| compound | symmetry | system | functional | remark | result |
|---|---|---|---|---|---|
| NbWS4 | P-6m2 | +1% equibiaxial strain in (0001), other strain components zero | PBE+D3(BJ) | without LO-TO splitting | highest zone-center phonon 411 cm-1 |
| Ba2SrTi3O9 | P4/mmm | - | r2SCAN meta-GGA | doubtful | hole mass (harmonic mean over directions) 1.236 m_e |